Calculated properties

At the hybrid DFT (HSE06) level, CsMgCl3·6H2O (C2/c) shows a computed VBM–CBM gap of 6.4 eV.
According to B3LYP, Ta3N3SeS2 (Pmmn) has a computed VBM–CBM gap of 1.8 eV.